Calculated properties

Calculations on Ba2Mg2As2O [I4/mmm, No. 139] with HSE06 (remark: doubtful: it includes the strain energy of another functional's geometry) yield a formation energy from the elements of -1.56 eV per atom.
Calculations on Mg2SnS4 [I-42m] with GGA-PBEsol yield a single-crystal elastic constant C13 of 26.45 GPa, a single-crystal elastic constant C33 of 36.84 GPa, a single-crystal elastic constant C44 of 21.69 GPa, a Voigt-Reuss-Hill Poisson ratio ν_VRH of 0.313, a longitudinal acoustic velocity (polycrystalline average) of 3.934 km/s and a S-wave velocity of the polycrystalline material of 2.053 km/s.